Computed values

rev-vdW-DF2 run on Langmuir–Hinshelwood step MoO2Cl2* + Si* → MoO2Cl* + SiCl* on the (110) surface of Mo precovered with 16.9 Si per nm², 1.12 nm² surface supercell finished: Mo-Cl separation at the saddle point for the dissociating bond = 3.08 Å, chlorine-silicon distance in the activated complex (bond being formed) = 2.21 Å, absolute value of the transition-state imaginary frequency, frozen slab = 104 cm-1, net atomic Bader charges summed over the adsorbate in the transition state = -0.96 e, ΔE_ZPE‡ for the forward reaction = 0.00 eV
rev-vdW-DF2 run on surface step MoCl4* + SiH3* → MoCl3* + SiH3Cl* on the silicon-terminated (112) face of tetragonal MoSi2 (remark: further bonds break past the saddle) finished: Mo-Cl separation at the saddle point for the dissociating bond = 3.14 Å, chlorine-silicon distance in the activated complex (bond being formed) = 3.51 Å, absolute value of the transition-state imaginary frequency, frozen slab = 71 cm-1, net atomic Bader charges summed over the adsorbate in the transition state = -1.36 e, ΔE_ZPE‡ for the forward reaction = 0.01 eV
rev-vdW-DF2 run on the reaction MoO(NH3)Cl4* → MoO(NH3)Cl3* + Cl* on Mo/N-terminated β-Mo2N(001) finished: Mo-Cl separation at the saddle point for the dissociating bond = 3.10 Å, absolute value of the transition-state imaginary frequency, frozen slab = 89 cm-1, net atomic Bader charges summed over the adsorbate in the transition state = -2.21 e, ΔE_ZPE‡ for the forward reaction = -0.01 eV